First-principles data

## Na(C2H5O2N)(NO3) [Cc]
r2SCAN results
formation enthalpy: -0.7 eV/atom

## NbP [I41md]
r2SCAN results
formation enthalpy: -1.1 eV/atom

## UIBr3 [C2/m]
r2SCAN+rVV10 results
formation enthalpy: -1.5 eV/atom
measured: UIBr3 (phase not stated): formation enthalpy -177.1 kcal/mol, or -1.536 eV/atom (298 K)

## MnK2F4 [I4/mmm]
r2SCAN+U results
formation enthalpy: -3.0 eV/atom